{"formula": "Nb2Mo3(100) surface", "sg": "C2/m", "case": "6.5 Å thick film", "xc": "DFT-r2SCAN", "remark": "doubtful", "D(E) averaged from about 0.2 eV below to about 0.2 eV above EF [states/eV per atom]": 1.019}